Li2ZrMoO6 (R3) / DFT (PBE) (remark: doubtful) / conduction-band effective mass 1.55 m_e
IrWO5 (Amm2), +2% uniaxial strain along [010] / DFT (PBEsol) / electronic density of states near the Fermi level (within about 0.2 eV) 0.259 states/eV per atom / strain energy Es 6.136 meV atom⁻¹ / stress along the uniaxial loading direction (positive for tension) 7.327 GPa